Sr3CrN3 (space group P63/m), (0001) surface, 13.1 Å film / PBE (remark: doubtful) / mean distance to the closest neighbouring atom 2.119 angstrom / vertical distance between the film's topmost and bottommost nuclei 10.46 angstrom / shortest interatomic distance 1.725 angstrom